Computed values

Within DFT-PBE, PbGe3Si2N8 (space group Pm) (-3.6% uniaxial strain along [010], other dimensions held) is found to have a stress along the uniaxial loading direction (positive for tension) of -14.21 GPa.
Within rigid-ion Morse (force field), SnO2 (space group #5) (+1% isotropic strain within the (001) plane) is found to have a strain energy of 0.877 meV per atom and a mean in-plane normal stress in the tension-positive convention of 0.432 GPa.
ordered Sc0.25Al0.75N (space group #215) was studied in DFT-PBE, where its volume equals 12 Å³/atom.
RbCuTe (space group #129) (biaxially strained by +1% in the (001) plane, cell otherwise fixed) was studied in DFT-PBE, where its strain energy equals 0.879 meV per atom and its mean in-plane normal stress in the tension-positive convention equals 0.520 GPa.
Within PBE+D3(BJ), B2NP (space group #35) (at 1.5 GPa) (remark: without LO-TO splitting) is found to have a maximum zone-center phonon frequency (no LO-TO splitting) of 1251 1/cm.
Within PBE+D3(BJ), SrPbPI (space group #25) is found to have a lowest optical phonon frequency at Γ (imaginary shown as negative) of -30.62 1/cm.
ordered Mg0.5Zn0.5S0.5Se0.5 (space group #156) was studied in DFT-PBEsol, where its calculated smallest direct gap equals 1.842 eV.
ZrS2 (space group #141) was studied in GFN1-xTB (tight binding) (remark: doubtful: it relaxed to a cell whose proportions differ from the given one's by over 8%), where its relative energy E_rel (reference: P21/c structure) equals 33.47 meV per atom.
α-SnS (space group #62) (+1% [001] uniaxial strain) was studied in revPBE, where its hole effective mass mh* harmonically averaged over directions equals 0.309 m0. In the lab, unstrained SnS (orthorhombic, Pnma) shows a hole mass of 0.95 m_e (density-of-states).
Within r²SCAN+D3(BJ), Nb2W2Se5Te3 (space group Pm) is found to have a mass density of 7.943 g/cm^3, a mean NN distance of 2.609 Å, a lattice parameter a of 6.003 Å, a b of 3.465 Å, a lattice parameter c of 13.38 Å and a conventional unit cell angle β of 90.20 °.
Co4HfZrSi4 (space group C2/m) (-3% uniaxial strain along [100]) was studied in optB86b-vdW, where its density of states within about 0.2 eV of the Fermi energy equals 0.571 states/eV per atom.
Sr3In3Si2TaO14 (space group #150) was studied in DFT-PBEsol, where its volume equals 14 Å³/atom.
Within PET-OMat-S (machine-learned potential), NiAg2In (space group P3m1) (at 4 GPa) is found to have a volume of 17 Å³/atom.
Within DFT-PBEsol, α-LiGaO2 (-1.2% [11-20] uniaxial strain) is found to have a strain energy of 1.274 meV per atom and a stress along the uniaxial loading direction (positive for tension) of -3.539 GPa.
Sr3ZnNb2O9 (space group #164) was studied in DFT-PBE, where its ΔHf equals -2.7 eV atom⁻¹.
Ga5AlP4As2 (space group #8) was studied in DFT-PBEsol, where its lattice parameter a equals 16.99 Å, its b equals 3.899 Å, its lattice parameter c equals 7.802 Å, its mass density equals 4.288 g/cm^3, its mean NN distance equals 2.371 Å and its conventional unit cell angle β equals 103.3 °.
Within PET-MAD-S 1.6 (machine-learned potential), ordered Hf0.5Zr0.5Si (space group #14) (+3% [001] uniaxial strain) is found to have a volume of 18 Å³/atom.
Within PET-MAD-S 1.6 (machine-learned potential), trigonal Te (space group #152) (-1% isotropic strain within the (0001) plane) is found to have a lowest optical phonon frequency at Γ (imaginary shown as negative) of 84.72 1/cm.
TiTaNb5N7 (space group #107) (shear strain of +3.6% between the [001] and [100] directions) was studied in PET-OMat-S (machine-learned potential), where its strain energy equals 2.985 meV per atom and its shear stress τ equals 2.490 GPa.
Within LDA+SOC, an isolated sheet of PtSSe (biaxially strained in plane by -1%) (remark: doubtful) is found to have a VBM depth below vacuum of 6.4 eV.
Co2Al13Cd (space group Amm2) (+1% biaxial strain in the (001) plane) was studied in DFT-PBEsol, where its density of states within about 0.4 eV of the Fermi energy equals 0.451 states/eV per atom.
Within SevenNet-0 (machine-learned potential), In3Al2As5 (space group Cm) (-0.75% biaxial strain in the (001) plane) is found to have a strain energy of 0.752 meV per atom and a mean in-plane normal stress in the tension-positive convention of -0.595 GPa.
Ce2YLuO6 (space group #6) was studied in MACE-MPA-0 (machine-learned potential), where its lowest optical phonon frequency at Γ (imaginary shown as negative) equals 64.69 1/cm.
An isolated sheet of BiTaSe4 (uniaxial strain εyy = +0.5%, y in-plane and ⊥ shortest lattice vector) was studied in DFT-PBE, where its calculated energy gap equals 0.0 eV.
ordered BeZn0.5Cd0.5O2 (space group #6) (-1.5% strain along the [100] axis, no transverse cell relaxation) was studied in HSE06@PBE, where its calculated smallest direct gap equals 3.119 eV.
ordered Ga0.5Al0.5As0.5Sb0.5 (space group #160) was studied in DFT-PBE, where its lattice parameter a equals 4.224 Å, its lattice parameter c equals 20.76 Å, its mass density equals 4.557 g/cm^3 and its mean NN distance equals 2.543 Å.
Within GW (G0W0 from PBE), ordered WS0.5Se1.5 (space group #156) is found to have a calculated energy gap of 1.1 eV.
rock-salt InAs (space group #225) (-0.8% isotropic strain within the (111) plane) was studied in DFT-r2SCAN, where its lattice parameter a equals 5.670 Å, its mass density equals 6.915 g/cm^3, its mean NN distance equals 2.835 Å, its shortest bond length from In to its first coordination sphere equals 2.835 Å, its maximum distance from In to its first-shell neighbors equals 2.835 Å and its ε⊥ (normal to the (111) plane) equals 0.692 %. In experiments on unstrained InAs (F-43m), the density is 5.68 g/cm³ (300 K).
Within LAK, an isolated sheet of Sb2STe2 is found to have a calculated smallest direct gap of 0.993 eV.
Within PET-OMAD-S (machine-learned potential), HfWO4 (space group #65) (-1.5% isotropic strain within the (001) plane) is found to have a volume of 12 Å³/atom.
Within RPBE, MoCu2Al (space group #216) (same cell size and shape as NiCu2Al) is found to have a calculated energy gap of 0.0 eV.
Within MACE-MPA-0 (machine-learned potential), RuGe (space group #198) (same cell size and shape as RuSi) is found to have a compression modulus of 337 GPa.